DFT results

- Ti₂CN (I4₁/amd, no. 141), substitutional Ni impurity at the N site, ordered alloy: PBEsol on r2SCAN geometries (remark: not checked against measurements) defect formation energy of dissolved Ni, chemical potentials set by bulk Ni and N₂ 5.43 eV
- wurtzite gallium nitride (P6₃mc, no. 186), pair made of a substitutional B impurity at the Ga site and a substitutional Be impurity at the Ga site, charge 0, spin 1/2, about Cs symmetry, nucleus: B with 4 N at 1.60 to 1.67 Å, part of the defect, 1.6 Å from the atom with the most spin: r2SCAN on HSE06 geometries C_Q(¹¹B) 0.30 MHz, net unpaired spin inside the atomic Voronoi polyhedron -0.016 electrons
- zincite (zinc oxide), pair made of a substitutional Al impurity at the Zn site and a substitutional Cu impurity at the Zn site, most stable geometry for each charge state: HSE (remark: not checked against measurements) lowest eigenvalue of the elastic dipole tensor in charge state 0 (positive for lattice expansion) -2.8 eV, median of the three elastic dipole tensor eigenvalues for the defect with charge 0 (positive when the crystal tends to expand) -1.5 eV, elastic dipole tensor, max. principal value (q = 0, > 0 for expansion) -0.7 eV
- uncovered Re(0001) surface, reaction Ti(NMe2)4 → Ti(NMe2)3* + NMe2* (dissociative adsorption), periodic surface cell, 1.05 nm²: r2SCAN+rVV10 net Bader charge of the reacting Re atom at the saddle point -0.09 e, net Bader charge of the reacting Ti atom at the saddle point 1.85 e, net Bader charge of the reacting N atom at the saddle point -1.17 e
- Si (001) (2×1 phase, H-capped elsewhere), band of the Si-Cl stretch of Cl bonded to Si (one mode per cell) at the reacting site after the step BCl3(g) → BCl2* + Cl* (at the two atoms of one dimer (bare Si and bare Si)), supercell cross-section 2.4 nm²: r2SCAN+rVV10 (remark: the product may have lower forms) harmonic vibrational wavenumber ν̃ 524 cm^-1
- alpha-alumina (R3̄c, no. 167), pair made of a substitutional Y impurity at the Al site and a substitutional Y impurity at the Al site, most stable geometry for each charge state: HSE (remark: the supercell may bias an open shell's anisotropy; not checked against measurements) dΔE_f/dε for (001) in-plane biaxial strain (positive in tension), q = +1, ε_F = 0 at the VBM -759 meV/%, lowest slope of formation energy vs. tensile strain among defect orientations, uniaxial stress along [100], charge +1, Fermi level at the valence band maximum -302 meV/%, formation energy change per unit tensile strain under [100] uniaxial stress, highest value over orientations, q = +1, E_F at the valence band maximum -246 meV/%
- solid Fe(hfac)2(thf)2, molecular crystal, space group No. 33, 8 formula units per primitive cell: rev-vdW-DF2 (remark: this method missed its lab check on differences between like compounds; this functional's sublimation energies depend on the pseudopotentials) electronic energy change on sublimation (no vibrational terms) 145.0 kJ/mol, enthalpy of sublimation at 298 K, estimated as the static sublimation energy minus 2RT 140.1 kJ/mol, intermolecular cohesive energy (molecules fixed in their crystal conformation) 154.0 kJ/mol, energy of the gas-phase optimised molecule relative to the isolated molecule in its crystal conformation -8.9 kJ/mol
- reaction Ir(EtCp)(chd)* → Ir(chd)* + (EtCp)* on Ir(211) precovered with 1.6 (EtCp) per nm², 1.82 nm² cell, chd: 1,3-cyclohexadiene: rev-vdW-DF2 (remark: this method missed its lab check on clean surfaces' barriers; the barrier may be far too high, as the path may not begin at the reactant's lowest pose) transition-state energy referenced to the vapor-phase reactant -2.22 eV